{"compound": "clean surface of Al2O3 in the amorphous phase", "system": "Cl atom (in Cl3Ti; bonded to Ti; Cl-Ti 2.22 Å) of reacted TiCl4 (split into Cl3Ti (on Al and O) and Cl (on Al)), adsorbed at a surface density of 0.90 × 10¹⁴ per cm²", "method": "r²SCAN ΔSCF on r²SCAN+rVV10 geometries", "remark": "its lab check passed, but had no case like this; one small patch, and a learned potential made the glass; other products may be lower", "Cl 2p3/2 core-level binding energy (CLBE, from the surface's pre-adsorption vacuum level, aligned to one measured peak) [eV]": 204.85}
{"compound": "protonolysis reaction TaBr5(g) + N2H4(g) → Ta(NH2NH)Br4(g) + HBr(g)", "method": "ωB97M-V//ωB97X-D3(BJ)", "remark": "this method missed its lab check on activation energies", "singlet TS enthalpy at 298 K with respect to the isolated reactants (step 2 of 2) [kJ mol⁻¹]": -46.8}
{"compound": "monoclinic HfO2, space group P21/c, doped with barium (6.25% of cation sites) and containing 3.12% compensating oxygen vacancies", "system": "on a (001) polar-phase template at 0% epitaxial strain, in its own energetically favored orientation, one Hf30Ba2O62 quasirandom configuration", "method": "r²SCAN+rVV10", "mean Bader net atomic charge on barium [e]": 1.53, "mean Bader net atomic charge on hafnium [e]": 2.71, "mean Bader net atomic charge on oxygen [e]": -1.36}
{"compound": "gas-phase dissociative ionization e⁻ + HfCpF2 → HfCpF + F⁺ + 2 e⁻", "method": "r²SCAN-D4//ωB97X-D3(BJ)", "remark": "not checked against measurements", "thermochemical reaction threshold ΔE(0 K) [eV]": 24.43}
{"compound": "gas-phase reaction GeCl4 + NH3 → GeCl3(NH2) + HCl", "method": "ωB97M(2)//PBE0-D3(BJ)", "remark": "not checked against measurements", "heat of reaction at 298 K (ΔH, negative if exothermic) [kJ mol⁻¹]": 35.5}
{"compound": "SiCl4 adsorbed on GaAs(100)-(2×2), ending in As-S pairs", "system": "coverage 0.78 per nm², intact", "method": "r²SCAN+rVV10", "surface deformation energy [eV]": 0.00, "E_def(adsorbate) [eV]": 0.01, "interaction energy between the distorted adsorbate and distorted surface [eV]": -0.52, "ΔEc,nl on adsorption (nonlocal dispersion term) [eV]": -0.35, "change in zero-point energy upon adsorption [eV]": 0.01, "largest harmonic wavenumber of the adsorbed species [cm^-1]": 618}
{"compound": "aqueous [Cd(C2H8N2)(H2O)4]²⁺ ion", "system": "octahedral, singlet, ligand bound by 2 amine N; ligand, in any protonation state: ethylenediamine", "method": "ωB97M-V/SMD//B3LYP-D4 with no outer waters", "WBI of the Cd–N bond to the ligand's amino group": 0.16, "smallest Wiberg bond order among the Cd–OH2 bonds": 0.08, "max. WBI(Cd–OH2)": 0.10}
{"compound": "clean TiN(100)", "system": "reaction [C4H7O]* + HfCl4 → Cl* + [C4H7O]HfCl3* at a full inhibitor layer of butanal (bound by butanal → C4H7O* + ½ H2; 5.6 per nm²), surface cell area 1.78 nm²", "method": "optB88-vdW//r²SCAN+rVV10", "remark": "not checked against measurements; from a constrained structure, not a true saddle", "energy of the transition state with respect to the separated reactants [eV]": 0.72, "surface reaction barrier starting from the adsorbed state [eV]": 1.30}
{"compound": "aqueous cleavage of the Si-Si bond of SiH3-SiH3 (a cluster model of silicon) by two HF", "system": "with 3 extra waters treated explicitly, 1 mol L⁻¹ preassembled etchant, direct pathway involving no adduct", "method": "PBE0-D3(BJ)/SMD//B3LYP-D4", "remark": "this method missed its lab check", "ΔG‡(25 °C, largest rise from reactants or any earlier minimum) [kJ mol⁻¹]": 119.7, "base-10 logarithm of the per-bond Eyring rate in s⁻¹ at 25 °C and a pre-associated etchant concentration of 1 mol L⁻¹": -8.2}
{"compound": "c-Si", "system": "interstitial Si, charge -1, spin 1/2, about C2v symmetry, nucleus: Si with 4 Si at 2.35 to 2.36 Å, 5.99 Å from the atom with the most spin, mean of 4 alike", "method": "DFT-HSE06", "remark": "probably depends on the cell's size; sensitive to the k-mesh; the isotropic part lacks core polarization", "²⁹Si A-tensor principal component of least magnitude [MHz]": -7.72, "²⁹Si hyperfine parameter A2 (principal values ordered by magnitude) [MHz]": -7.92, "largest-magnitude principal value of the ²⁹Si hyperfine tensor [MHz]": -8.05}
{"compound": "gas-phase reaction [ScPh3]2 → 2 ScPh3", "method": "a collision-limit estimate on ωB97M-V//PBE0-D3(BJ)", "remark": "not checked against measurements", "log10 k∞ (s⁻¹), upper bound, 200 °C": -11.1, "log10 k∞ (s⁻¹), upper bound, 300 °C": -5.6, "log10 k∞ (s⁻¹), upper bound, 400 °C": -1.7}
{"compound": "gaseous Ru(C4H6)(CO)", "system": "name: (butadiene)(carbonyl)ruthenium", "method": "ωB97M-V//ωB97X-D3(BJ)", "remark": "not checked against measurements", "vertical IP [eV]": 7.58, "adiabatic ionisation potential (AIP) [eV]": 6.91, "vertical electron affinity [eV]": 0.51, "AEA [eV]": 0.84, "anion vertical detachment energy [eV]": 1.09}
{"compound": "cubic InP", "space_group": "F-43m", "system": "Ir substitutional on In, net spin moment: 2 μB for charge 0, 3 μB for charge -1", "method": "DD-r²SCAN", "remark": "the spin is unsure", "ΔQ (0/-1) [amu^½ Å]": 2.32, "largest shift in atomic position between the relaxed 0 and -1 charge states [Å]": 0.10}
{"compound": "monoclinic ZrO2", "system": "La substitutional on Zr, charge 0, spin 1/2, about C1 symmetry, nucleus: Zr with 7 O at 2.04 to 2.26 Å, 3.18 Å from the atom with the most spin", "method": "DFT-HSE06", "remark": "a lower, rearranged state exists; the isotropic part lacks core polarization", "anisotropic component (A∥ − A_iso)/2 of the ⁹¹Zr hyperfine tensor [MHz]": 0.16}
{"compound": "H3O⁺-assisted Si–O bond cleavage by HF in the low-k organosilicate cluster model Si(CH3)3-OSiH3 in aqueous solution", "system": "with 3 extra waters treated explicitly, 1 mol L⁻¹ preassembled etchant, direct pathway involving no adduct", "method": "ωB97M-V/SMD//B3LYP-D4", "remark": "this method missed its lab check; the change with temperature is unreliable", "ΔG‡(80 °C, largest rise from reactants or any earlier minimum) [kJ mol⁻¹]": 89.3, "base-10 logarithm of the per-bond Eyring rate in s⁻¹ at 80 °C and a pre-associated etchant concentration of 1 mol L⁻¹": -0.3}
{"compound": "α-cristobalite SiO2 (101) with silanol number αOH = 4.9 nm⁻² (single silanols)", "system": "C atom (in C6H20GeHfN3O3; bonded to 3 H and N; one of 6 alike) of the adsorbed product of the step Ge-O-H* + Hf(NMe2)4 → Ge-O-Hf(NMe2)3* + HNMe2 (earlier: GeCl4 binds at O-H and loses Cl as HCl, then H2O replaces the grafted group's Cl with OH, releasing HCl (three times)), adsorbed at a surface density of 0.61 × 10¹⁴ per cm²", "method": "HSE06 ΔSCF on r²SCAN+rVV10 geometries", "remark": "its lab check passed, but had no case like this; the product may have lower forms", "C 1s core-level binding energy (CLBE, from the surface's pre-adsorption vacuum level, aligned to one measured peak) [eV]": 290.63}
{"compound": "clean C54-TiSi2(001)", "system": "surface Ti atom (bonded to 8 Si, and to In of the adsorbate; 0.1 Å below the adsorbate-free surface's top heavy atom) beside reacted InMe3 (split into C2H6In (on Si and Ti) and CH3 (on Si)), adsorbed at a surface density of 0.64 × 10¹⁴ per cm²", "method": "r²SCAN ΔSCF on r²SCAN+rVV10 geometries", "remark": "its lab check passed, but had no case like this; the thin slab distorts; the surface is metastable, as it has a lower form; other products may be lower", "XPS chemical shift of Ti 2p3/2 from the substrate component [eV]": 0.48, "Ti 2p3/2 XPS shift due to initial-state effects, measured from the substrate's own peak [eV]": 0.88, "final-state relaxation term in BE(Ti 2p3/2) − BE(substrate Ti 2p3/2) [eV]": -0.40}
{"compound": "amorphous indium gallium zinc oxide with an atomic ratio of In:Ga:Zn = 2:2:1", "system": "H atom (neighbours Zn at 1.91 Å (which has 4 O), In at 1.93 Å (5 O), In at 2.08 Å (6 O); nearest O at 2.45 and 2.46 Å) at interstitial H (charge -1; as H on metal; nearest metals Zn at 1.9 Å, In at 1.9 Å, In at 2.1 Å, In at 3.2 Å and In at 3.3 Å)", "method": "HSE06 on r²SCAN geometries", "remark": "such values missed their lab check, which had only other elements; a learned potential made the glass; usually not the lowest form at this charge", "²H C_Q [MHz]": -0.034, "quadrupolar asymmetry parameter ηQ": 0.84}
{"compound": "amorphous Si3N4 surface with 4.3 NH2 nm⁻² and 4.3 NH nm⁻²", "system": "reaction N-H* + Ru(EtCp)(dmpd) → N-Ru(dmpd)* + EtCpH (Ru(EtCp)(dmpd) = (2,4-dimethylpentadienyl)(ethylcyclopentadienyl)ruthenium) at a full inhibitor layer of acetylacetone (enol) (bound by Hacac + NH2* → C5H7O2* + NH3; 3.4 per nm²), less one molecule per cell,, surface cell area 1.16 nm²", "method": "r²SCAN+rVV10", "remark": "a spectator ligand has slipped on or left its metal; one patch of a glass that a learned potential made; the slab has a lower form", "Bader partial charge on the reacting N atom in the transition-state structure [e]": -1.69, "Bader partial charge on the reacting H atom in the transition-state structure [e]": -0.03, "Bader partial charge on the reacting Ru atom in the transition-state structure [e]": 0.90, "Bader partial charge on the reacting C atom in the transition-state structure [e]": -0.08}
{"compound": "BAs", "space_group": "F-43m", "system": "1/6[11-2](111) slip, twinning-type slip in the glide set, adjacent to an intrinsic stacking fault", "method": "PBEsol on r²SCAN geometries", "remark": "not checked against measurements", "γ_usf above the defect-free crystal, relaxed only along the plane normal [mJ/m²]": 2397, "γ at the end point of the slip curve, zero at the perfect crystal, atoms relaxed only perpendicular to the slip plane [mJ/m²]": 5.9}
{"compound": "diamond-cubic Ge", "system": "substitutional I", "method": "DFT-HSE06", "remark": "an unsure finite-size correction; a charge may not be stable; spin-orbit coupling matters here, and is left out; this method missed its lab check", "(2+/+) thermodynamic transition level above the valence band edge [eV]": 0.28, "(2+/+) thermodynamic transition level below the conduction band edge [eV]": 0.48}
{"compound": "polar Pca2₁ phase of Hf0.5Zr0.5O2 with 3.12 cat.% Mg and 3.12 cat.% W", "system": "at zero stress, single quasirandom Hf15Zr15MgWO64 supercell without domain walls, tensor axes: 1 long axis, 3 along P (P = 0 in fluorite)", "method": "DFT-PBEsol", "remark": "not checked against measurements", "elastic tensor component C44 [GPa]": 83, "elastic tensor component C55 [GPa]": 83, "elastic tensor component C66 [GPa]": 120}
{"compound": "Zr(NMe2)4 adsorbed on hydroxylated monoclinic HfO2(-111), with 2.3 terminal OH and 2.3 bridging OH per nm²", "system": "non-dissociative adsorption, θ = 0.76 nm⁻²", "method": "r²SCAN+rVV10", "remark": "at best metastable, as a reacted form is lower in r2SCAN+rVV10", "q_ads (Bader, net) [e]": 0.11, "adsorption-induced vacuum level shift [eV]": -0.70}
{"compound": "amorphous InGaZnO4", "system": "In atom (bonded to 5 O at 2.11 to 2.21 Å), defect-free, quenched sample 2", "method": "DFT-r2SCAN", "remark": "such values missed their lab check, which had only other elements; a learned potential made the glass", "indium-115 quadrupolar coupling C_Q [MHz]": 265, "quadrupolar asymmetry parameter ηQ": 0.25}
{"compound": "reaction Ru(C6H6)(chd)(g) + 12 HCOOH(g) → Ru(s) + 24 CO(g) + 19 H2(g)", "system": "chd: 1,3-cyclohexadiene", "method": "r²SCAN+rVV10//rev-vdW-DF2", "remark": "this method missed its lab check, putting depositions too far uphill", "reaction energy (electronic) [eV]": 31.23, "Gibbs free energy change at 200 °C for gaseous reactants and products each at 1 bar [eV]": 6.21, "Gibbs free energy change at 300 °C for gaseous reactants and products each at 1 bar [eV]": 2.03, "Gibbs free energy change at 400 °C for gaseous reactants and products each at 1 bar [eV]": -2.17}
{"compound": "pristine Cu(111)", "system": "reaction HfCl4 → HfCl3* + Cl* at a full inhibitor layer of 3-hexyne (bound by hexyne → C6H9* + ½ H2; 2.7 per nm²), surface cell area 1.48 nm²", "method": "optB88-vdW//r²SCAN+rVV10", "remark": "not checked against measurements; the inhibitors move aside, over an unknown barrier", "energy of the transition state with respect to the separated reactants [eV]": -0.44, "surface reaction barrier starting from the adsorbed state [eV]": 0.45, "inhibitor-induced shift in transition-state energy (inhibited minus uninhibited surface, each at its best site) [eV]": 0.26, "reaction energy with the products still adsorbed, referenced to the separated reactants [eV]": -0.53}
{"compound": "the reaction NH3* + Cl* → NH2* + HCl* on Si-terminated TiSi(210) (axes b < c < a)", "method": "RPBE//rev-vdW-DF2", "remark": "not checked against measurements", "ΔE_rxn (species adsorbed separately) [eV]": 1.55}
{"compound": "gaseous SiF3(OMe)", "method": "PBE0-D3(BJ)", "permanent electric dipole moment [D]": 2.44, "HOMO eigenvalue [eV]": -9.45, "theoretical HOMO–LUMO gap [eV]": 9.11, "zero-point correction [kJ mol⁻¹]": 137.7, "S°(298 K) [J/(mol K)]": 352, "harmonic frequency of the strongest IR band [cm^-1]": 1232}
{"compound": "amorphous ternary oxide containing indium and zinc in a mole ratio of 1 to 5", "system": "Zn atom (bonded to 4 O; 2.76 Å from the defect) at interstitial H (charge +1; as a hydroxyl; nearest metals Zn at 2.4 Å, Zn at 2.4 Å, Zn at 2.4 Å, Zn at 2.5 Å and Zn at 2.5 Å)", "method": "DFT-r2SCAN", "remark": "such values missed their lab check; a learned potential made the glass", "nuclear quadrupole coupling constant C_Q of ⁶⁷Zn [MHz]": 26.9, "quadrupolar asymmetry parameter ηQ": 0.58}
{"compound": "bare Mo(110) versus methylated amorphous SiO2 (a model of SiOCH), with 2.8 Si-CH3 and 1.4 OH per nm²", "system": "initial uptake of Mo(C6H6)2 with no inhibitor, gas-phase precursor at a pressure of 10 Pa", "method": "transition-state theory on optB88-vdW//r²SCAN+rVV10 (no better than guessing on published processes)", "remark": "r2SCAN+rVV10 missed its lab check on sticking probabilities; first steps on ideal surfaces, not a film's selectivity; one patch of a glass that a learned potential made; the slab may have a lower form; this approach missed its lab check on selectivity; uptake on Mo(110) may be too high; uptake on SiOCH may be too low", "orders of magnitude by which uptake on Mo(110) is faster than on SiOCH at 150 °C": 10.6}
{"compound": "(111)-oriented CoSi2 with a bare surface ending in the atomic planes Si, Co, Si", "system": "surface Co atom (bonded to 6 Si, and to C and Al of the adsorbate; 0.1 Å below the adsorbate-free surface's top heavy atom) beside intact adsorbed AlMe3, adsorbed at a surface density of 0.91 × 10¹⁴ per cm²", "method": "RPBE ΔSCF on r²SCAN+rVV10 geometries", "remark": "its lab check passed, but had no case like this; its calibration, in a metal, may not carry over; at best metastable, as a reacted form is lower", "Co 2p3/2 core-level binding energy relative to EF (calibrated against one experimental peak) [eV]": 778.43}
{"compound": "the reaction O3* → O2* + O* on Ni(111)", "method": "r²SCAN+rVV10//rev-vdW-DF2", "remark": "not checked against measurements; a stray imaginary mode, so a lower structure may lie near", "ΔE_rxn (species adsorbed separately) [eV]": -2.64}